- baddeleyite-type hafnia, substitutional W on the Hf site, charge 0, spin 1, about C1 symmetry, nucleus: O with 1 W at 2.13 Å and 3 Hf at 2.14 to 2.25 Å, 2.13 Å from the atom with the most spin: HSE principal ¹⁷O hyperfine value (smallest in size) 0.41 MHz, principal ¹⁷O hyperfine value (middle in size) 4.23 MHz, principal ¹⁷O hyperfine value (largest in size) -5.53 MHz, core-polarization part of the isotropic ¹⁷O hyperfine coupling 1.30 MHz
- alpha-quartz silica, substitutional N on the O site, charge +1, spin 1, about C1 symmetry, nucleus: O with 2 Si at 1.58 to 1.64 Å, 2.69 Å from the atom with the most spin: HSE (remark: HSE06, which gave the structure, may spread the hole too far) principal ¹⁷O hyperfine value (smallest in size) 1.43 MHz, principal ¹⁷O hyperfine value (middle in size) 2.30 MHz, principal ¹⁷O hyperfine value (largest in size) -5.69 MHz, core-polarization part of the isotropic ¹⁷O hyperfine coupling 2.20 MHz
- alpha-aluminum oxide in R3̄c, No. 167, oxygen divacancy, charge -1, spin 1/2, about Ci symmetry, nucleus: O with 4 Al at 1.84 to 1.97 Å, 3.04 Å from the atom with the most spin, mean of 2 alike: HSE principal ¹⁷O hyperfine value (smallest in size) -18.5 MHz, principal ¹⁷O hyperfine value (middle in size) -18.5 MHz, principal ¹⁷O hyperfine value (largest in size) -23.7 MHz, core-polarization part of the isotropic ¹⁷O hyperfine coupling 0.93 MHz
- InGaZnO4 in P2/m, Co on Ga's site, Ga and Zn ordered in rows, charge +1, spin 3/2, about Cs symmetry, nucleus: O with 1 Co at 1.84 Å, 1 Ga at 1.93 Å and 1 Zn at 2.04 Å, 1.84 Å from the atom with the most spin, mean of 2 alike: HSE (remark: the ground state is unsure) principal ¹⁷O hyperfine value (smallest in size) -13.8 MHz, principal ¹⁷O hyperfine value (middle in size) -17.2 MHz, principal ¹⁷O hyperfine value (largest in size) -25.8 MHz, core-polarization part of the isotropic ¹⁷O hyperfine coupling 9.19 MHz
- monoclinic ZrO2 in P21/c, vacancy of O next to a vacancy of O, charge -1, spin 1/2, on the O site with 4 Zr at a mean 2.21 Å and the O site with 4 Zr at a mean 2.21 Å, about Ci symmetry, nucleus: O with 3 Zr at 2.05 to 2.15 Å, 3.69 Å from the atom with the most spin, mean of 2 alike: HSE principal ¹⁷O hyperfine value (smallest in size) -2.38 MHz, principal ¹⁷O hyperfine value (middle in size) -2.42 MHz, principal ¹⁷O hyperfine value (largest in size) -3.90 MHz, core-polarization part of the isotropic ¹⁷O hyperfine coupling 0.17 MHz
- zinc oxide, oxygen divacancy, charge +1, spin 1/2, about C1 symmetry, nucleus: O with 4 Zn at 1.93 to 2.01 Å, 3.22 Å from the atom with the most spin: HSE (remark: this charge is never the stable one) principal ¹⁷O hyperfine value (smallest in size) -16.1 MHz, principal ¹⁷O hyperfine value (middle in size) -16.1 MHz, principal ¹⁷O hyperfine value (largest in size) -28.7 MHz, core-polarization part of the isotropic ¹⁷O hyperfine coupling 3.15 MHz